Calculated properties

RbMnPu2Se4 (Cmcm)
functional: r²SCAN+rVV10
net magnetic moment: 0.75 μB/atom

Ti4CuZn3 (P4/mmm)
functional: DFT (r2SCAN)
nearest neighbours (Ti–Cu): 2.74 Å
nearest neighbours (Ti–Zn): 2.74 Å

Na3CrPu2Se6 (C2/m)
functional: hybrid DFT (HSE06)
calculated least direct gap: 1.33 eV

Ba4CeZr3O12 (Im-3m)
functional: DFT (r2SCAN)
volume: 15.5 Å³/atom